DFT results

| Crystal | Space group | System | Functional | Remark | Result | measured |
|---|---|---|---|---|---|---|
| alpha-NaFeO2-type potassium bismuth disulfide(10-10) | - | 4.8 Å film | PBE+D3 | - | EA 3.30 eV | - |
| MgSiO3 | C2/m | (001) surface, 16.5 Å film | rigid-ion Morse (force field) | - | surface energy σ 1.59 J/m² | - |
| β-caesium chloride(001) | - | 6.9 Å film | WC | doubtful: it includes the strain energy of another functional's geometry | surface energy σ 0.08 J/m² | - |
| Ag2CuSn | Pm | (010) surface, 11.5 Å film | MACE-MPA-0 (machine-learned potential) | - | surface energy σ 0.61 J/m² | - |
| Li4NaF5 | I4/mmm | Zn substituting for Li (site 1 of 2), 1 in 20 | PBEsol | - | substitution energy 4.99 eV | - |
| MgZnO2 | - | (11-20) thin film, about 8 Å thick ({110} on the underlying cubic axes), with Hg for the outermost Zn | HSE06@PBE | - | EA 2.99 eV | - |
| Y2ZnSe4 | Fd-3m | - | PBE | - | lattice parameter a 11.52 Å; crystallographic density D_x 4.863 g/cm3; mean NN distance 2.622 Å; avg. distance from Zn to its 4 NNs 2.527 Å | - |
| Li6O2ClBr | P4/mmm | magnesium dopant on a lithium site (site 2 of 3), 1 in 18 | PBEsol | - | substitution energy 2.40 eV | - |
| InGaAl2P4(11-20) | P3m1 | 5.9 Å film | PBEsol | - | surface energy σ 0.81 J/m² | - |
| WMo3S6Se2 | P3m1 | neutral molybdenum monovacancy (site 3 of 3), 36-atom cell | PBE+D3(BJ) | - | average outward movement of the atoms coordinating the defect site -0.028 Å; maximum host-atom displacement Δr_max 0.149 Å | - |
| Zn8S4Se3Te | Pm | - | PBE | - | m_h* (harmonic average over directions) 0.299 m0 | - |
| Ru3IrO8 | R-3 | fluorine dopant on an oxygen site (next to 3 Ru), 1 in 16 | r²SCAN+SOC | - | density of states within about 0.4 eV of the Fermi energy 0.501 states/eV per atom | - |
| MoSTe | R3m | 2D sheet, 1 layer | r2SCAN | doubtful | EA 3.42 eV | - |
| ZrTi3O8 | Pm | neutral zirconium self-interstitial, 24-atom cell | PBE | doubtful: the moment doesn't fit the electron count, so bands are partly filled on this k-mesh | total magnetic moment per cell 1.778 Bohr magnetons; maximum local spin moment 0.193 Bohr magnetons | - |
| Cu2InGaS4 | I-4 | neutral indium on the copper site (site 1 of 2), 32-atom cell | PBEsol | - | calculated maximum gap around the Fermi energy 0.280 eV; calculated E_gap (HOMO-LUMO) 0.000 eV | - |
| Cd2HgTe3(100) | I-4m2 | 7.1 Å film | PBE | - | EA 4.05 eV | - |
| LiRuGa2(110) | Fm-3m | 4.3 Å film | PBE | - | calculated energy band gap 0.00 eV | - |
| HfTe5 | Cmcm | sheet, 1 layer | PBE+D3(BJ) | - | work function 4.32 eV | - |
| InGa2AlO6 | Cm | - | HSE06@PBE | - | calculated energy band gap 3.70 eV | - |
| Hf2Zr3S10 | C2/m | 2D sheet, 2 layers | r²SCAN+D3(BJ) | - | EA 5.26 eV | - |
| Ca2SnPBr3 | P4/mmm | - | r2SCAN | - | formation energy from the elements -1.55 eV atom⁻¹ | - |
| WN (tungsten mononitride) | P63mc | (11-20) surface plane, 4.3 Å film | PBEsol | - | work function 3.75 eV | WN (phase not stated): work function = 5 eV |
| ZnSc2S4 thiospinel | - | - | r2SCAN | - | volume 20.7 Å3/atom | - |
| Sn2SiGeSe2S6 | - | 2D sheet | PBE | - | EA 5.67 eV | - |